{"formula": "Sn₃Cu₃Pd₄Ni₂", "sg": "P3m1", "case": "on the lattice of Ni2Ag4Cu3Sn3", "xc": "LAK", "density of states within about 0.4 eV of the Fermi level [states/eV per atom]": 0.516}
{"formula": "Al₂Mn₂La₂C", "sg": "C2/m", "case": "spins ferromagnetic", "xc": "DFT (r2SCAN)", "density of states within about 0.4 eV of the Fermi level [states/eV per atom]": 0.661, "spin polarisation near the Fermi level [%]": -32.08, "largest spin moment on one atom [μB]": 2.554}
{"formula": "Cu₄Ba₃Sb₄", "sg": "C2/m", "xc": "DFT (PBEsol)", "density of states within about 0.4 eV of the Fermi level [states/eV per atom]": 0.257}
{"formula": "Mo4CrSi3", "sg": "I4/mcm", "case": "+0.5% biaxial strain in the (100) plane", "xc": "DFT (r2SCAN)", "density of states within about 0.4 eV of the Fermi level [states/eV per atom]": 0.663, "energy relative to the unstrained cell [meV/atom]": 0.934, "mean in-plane stress, positive in tension [GPa]": 2.272}